Simulation summary

MoNb2 (#63) by DFT-PBEsol -> density of states N(E) averaged over approximately E_F ± 0.2 eV 0.808 states/eV per atom
NiCu (P-6m2), on the lattice of PdCu by HSE03 -> magnetization M 0.33 μB/atom